When the etch step *Ti + *OH + HCl(g) → *Ti-Cl + H2O(g) (HCl turning OH into H2O; once the site has reacted with 1 HCl) on bare anatase TiO2(101) surface (1.16 nm^2 surface supercell) is calculated with r²SCAN+rVV10, the length of the new Ti-Cl bond in the product is 2.34 Å.